Formula, System, Functional, Remark, Result
"bare tetragonal SrTiO3(001), TiO2-ended", "etch step SF6(g) → 2 F (each on 1 Ti) + SF4 (on 1 Ti), where the SF4 is held only through its F, with no bond from its S to the surface (SF6 breaking its S-F bond), 1.21 nm² cell", r2SCAN+rVV10, -, Bader charge of the reacting Ti atom at the transition state 2.34 e; Bader charge of the reacting O atom at the transition state -1.21 e; Bader charge of the reacting S atom at the transition state 3.33 e; Bader charge of the reacting F atom at the transition state -0.60 e
adsorbate-free rutile-type TiO2(110), "ligand transfer O* + PCl3 → O-PCl2* + Cl*, which hands Cl to a top Ti atom (originally bonded to 5 O), surface area of 1.15 nm² per cell", r2SCAN+rVV10, its electronic state is in doubt; other bonds change too; sensitive to the slab's thickness; the saddle covers only a later part of the step, Bader charge of the reacting Ti atom at the transition state 2.32 e; Bader charge of the reacting O atom at the transition state -1.41 e; Bader charge of the reacting P atom at the transition state 3.22 e; Bader charge of the reacting Cl atom at the transition state -0.55 e
β-Si3N4(0001) with NH2 at 6.0 × 10¹⁴ cm⁻² and NH at 6.0 × 10¹⁴ cm⁻², "reaction N-Ti(NMe2)3* + N2H4 → N-Ti(NMe2)2(NHNH2)* + HNMe2 (co-reactant's ligand exchange; following N-H* + Ti(NMe2)4 → N-Ti(NMe2)3* + HNMe2; the grafted Ti is bonded to one NH of the surface), in-plane supercell area of 1.50 nm²", r2SCAN+rVV10, charges from the smooth valence density, Bader charge of the reacting Ti atom at the transition state 2.10 e; Bader charge of the reacting H atom at the transition state 0.49 e